Computed values

| formula | system | method | remark | result |
|---|---|---|---|---|
| amorphous In-Ga-Zn oxide (In:Ga:Zn = 4:1:1) | O atom (bonded to 2 In and 1 Zn; 3.46 Å from the defect) at interstitial H (charge +1; as a hydroxyl; nearest metals Ga at 2.7 Å, In at 2.7 Å, In at 2.8 Å, In at 2.9 Å and In at 3.0 Å) | r²SCAN | such values missed their lab check; a learned potential made the glass; includes a lasting rearrangement of the glass | ¹⁷O quadrupole coupling C_Q (eQV_zz/h) 2.96 MHz; quadrupolar asymmetry 0.57 |
| amorphous InGaO_x (In/Ga = 2/1) | O atom (bonded to 3 In and 1 Ga at 2.05 to 2.53 Å), sample 6, generated by quenching, no defect introduced | HSE06 on r²SCAN geometries | such values missed their lab check; a learned potential made the glass | ¹⁷O quadrupole coupling C_Q (eQV_zz/h) 4.28 MHz |
| amorphous mixed oxide of indium, gallium and zinc in the atomic proportions 2:1:3 | O atom (bonded to 2 In and 1 Zn; 3.16 Å from the defect) at interstitial H (charge -1; as H on metal; nearest metals Ga at 1.6 Å, Zn at 1.9 Å, Zn at 3.1 Å, In at 3.2 Å and In at 3.3 Å) | LAK on r²SCAN geometries | such values missed their lab check; a learned potential made the glass; usually not the lowest form at this charge; includes a lasting rearrangement of the glass | ¹⁷O quadrupole coupling C_Q (eQV_zz/h) 4.74 MHz |
| amorphous InGaO_x (In/Ga = 1/5) | O atom (bonded to 3 Ga; 3.13 Å from the defect) at interstitial H (charge -1; as H on metal; nearest metals Ga at 1.6 Å, Ga at 1.9 Å, Ga at 2.6 Å, Ga at 2.9 Å and Ga at 3.0 Å) | HSE06 on r²SCAN geometries | such values missed their lab check; a learned potential made the glass; usually not the lowest form at this charge | ¹⁷O quadrupole coupling C_Q (eQV_zz/h) 6.53 MHz |
| amorphous In-Ga-Zn oxide (In:Ga:Zn = 1:2:1) | O atom (bonded to 2 In and 1 Ga; 2.57 Å from the defect) at an O vacancy holding one H (charge -1; as H on metal; the missing O was bonded to 2 In and 1 Ga; nearest metals Zn at 1.6 Å, Ga at 1.7 Å, In at 2.3 Å, In at 2.5 Å and In at 3.7 Å) | r²SCAN | such values missed their lab check; a learned potential made the glass; metals trap two of the electrons, and in HSE06 such forms are almost never as stable as charge +1 | ¹⁷O quadrupole coupling C_Q (eQV_zz/h) -3.64 MHz; quadrupolar asymmetry 0.66 |
| amorphous InGaO_x (In/Ga = 1/2) | O atom (bonded to 1 In and 2 Ga; 3.91 Å from the defect) at interstitial H (charge -1; as a hydroxyl; nearest metals Ga at 2.5 Å, Ga at 2.6 Å, In at 2.6 Å, Ga at 2.8 Å and In at 2.8 Å) | HSE06 on r²SCAN geometries | such values missed their lab check; a learned potential made the glass; metals trap two of the electrons, and in HSE06 such forms are almost never as stable as charge +1; includes a lasting rearrangement of the glass | ¹⁷O quadrupole coupling C_Q (eQV_zz/h) 4.85 MHz |
| a-InGaZnO4 (cooling rate 270 K/ps) | O atom (bonded to 2 In and 2 Zn; 3.59 Å from the defect) at an O vacancy with one H 4.6 Å away (charge +1; as H on metal; the missing O was bonded to 1 In and 3 Zn; the metals nearest to the vacant site are Zn at 1.9 Å, Zn at 2.3 Å, In at 2.6 Å, Zn at 2.9 Å and Ga at 3.2 Å) | HSE06 on r²SCAN geometries | such values missed their lab check; a learned potential made the glass; includes a lasting rearrangement of the glass | ¹⁷O quadrupole coupling C_Q (eQV_zz/h) -2.07 MHz |
| amorphous In-Ga-Zn oxide (In:Ga:Zn = 1:3:6) | O atom (bonded to 1 In, 1 Ga and 2 Zn at 1.85 to 2.21 Å), defect-free, quenched sample 8 | r²SCAN | such values missed their lab check; a learned potential made the glass | ¹⁷O quadrupole coupling C_Q (eQV_zz/h) 2.48 MHz; quadrupolar asymmetry 0.80 |
| amorphous InZnO_x (In/Zn = 5/1) | O atom (bonded to 3 In and 1 Zn; 3.00 Å from the defect) (the lower in coupling of 2 such) at an O vacancy (charge +2; the missing O was bonded to 1 In and 2 Zn; nearest metals In at 2.2 Å, Zn at 2.3 Å, Zn at 2.5 Å, In at 3.2 Å and In at 3.7 Å) | LAK on r²SCAN geometries | such values missed their lab check; a learned potential made the glass | ¹⁷O quadrupole coupling C_Q (eQV_zz/h) 1.81 MHz |
| a-Ga2O3 | O atom (bonded to 3 Ga; 2.46 Å from the defect) at interstitial H (charge -1; as H on metal; nearest metals Ga at 1.6 Å, Ga at 1.9 Å, Ga at 2.9 Å, Ga at 3.0 Å and Ga at 3.4 Å) | r²SCAN | such values missed their lab check; a learned potential made the glass; usually not the lowest form at this charge; includes a lasting rearrangement of the glass | ¹⁷O quadrupole coupling C_Q (eQV_zz/h) 5.66 MHz; quadrupolar asymmetry 0.31 |
| amorphous GaZnO_x (Ga/Zn = 2/1) | O atom (bonded to 2 Ga and 1 Zn at 1.85 to 1.94 Å), sample 7, generated by quenching, no defect introduced | HSE06 on r²SCAN geometries | such values missed their lab check; a learned potential made the glass | ¹⁷O quadrupole coupling C_Q (eQV_zz/h) 5.43 MHz |
| amorphous mixed oxide of indium, gallium and zinc in the atomic proportions 2:3:1 | O atom (bonded to 1 In and 3 Ga at 1.87 to 2.29 Å), sample 4, generated by quenching, no defect introduced | HSE06 on r²SCAN geometries | such values missed their lab check; a learned potential made the glass | ¹⁷O quadrupole coupling C_Q (eQV_zz/h) 2.21 MHz |
| amorphous InZnO_x (In/Zn = 1/3) | O atom (bonded to 3 In and 1 Zn; to 2 In and 2 Zn without the defect; 2.99 Å from the defect) at an O vacancy holding two H (charge 0; as two H on metals; the missing O was bonded to 3 In and 1 Zn; nearest metals In at 1.7 Å, Zn at 2.3 Å, In at 2.4 Å, In at 2.7 Å and In at 3.6 Å) | r²SCAN | such values missed their lab check; a learned potential made the glass | ¹⁷O quadrupole coupling C_Q (eQV_zz/h) 2.69 MHz; quadrupolar asymmetry 0.73 |
| amorphous In-Ga-Zn oxide (In:Ga:Zn = 5:1:3) | O atom (bonded to 2 In and 2 Zn; to 2 In and 1 Zn without the defect; 3.43 Å from the defect) at interstitial H (charge -1; as a hydroxyl; nearest metals Zn at 2.5 Å, Zn at 2.8 Å, In at 2.8 Å, In at 2.8 Å and Zn at 2.8 Å) | r²SCAN | such values missed their lab check; a learned potential made the glass; it may ionize in a larger cell; metals trap two of the electrons, and in HSE06 such forms are almost never as stable as charge +1; includes a lasting rearrangement of the glass | ¹⁷O quadrupole coupling C_Q (eQV_zz/h) -3.62 MHz; quadrupolar asymmetry 0.35 |
| amorphous mixed oxide of indium, gallium and zinc in the atomic proportions 3:1:1 | O atom (neighbours In at 2.08 Å (which has 4 O), In at 2.26 Å (4 O), In at 2.26 Å (6 O); 2.29 Å from the defect) at an O vacancy (charge 0; the missing O was bonded to 4 In; nearest metals In at 1.8 Å, In at 1.9 Å, In at 2.3 Å, In at 2.8 Å and Zn at 3.8 Å) | LAK on r²SCAN geometries | such values missed their lab check; a learned potential made the glass; the structure isn't a minimum in HSE06; includes a lasting rearrangement of the glass | ¹⁷O quadrupole coupling C_Q (eQV_zz/h) 5.98 MHz; quadrupolar asymmetry 0.37 |
| amorphous mixed oxide of indium, gallium and zinc in the atomic proportions 5:1:6 | O atom (bonded to 4 Zn at 1.91 to 2.01 Å), sample 6, generated by quenching, no defect introduced | r²SCAN | such values missed their lab check; a learned potential made the glass | ¹⁷O quadrupole coupling C_Q (eQV_zz/h) 1.30 MHz; quadrupolar asymmetry 0.60 |